Computed values

orthorhombic Ca₃Y₃Si₄ (Amm2, #38) by DFT (r2SCAN) → free-carrier plasma energy without interband screening 1.76 eV, lowest bare plasma energy over all polarisations 1.52 eV, lowest-energy plasmon 13.48 eV, solar energy absorption of an opaque layer 55 %, luminous transmittance of a 10 nm thick film 30 %, width of the hyperbolic region 0.00 eV